Computed values

r²SCAN+rVV10 run on AsKMn (P4/nmm) finished: bulk modulus = 33 GPa
r²SCAN+U run on CaCoLaO6Ru (P21) finished: bulk modulus = 159 GPa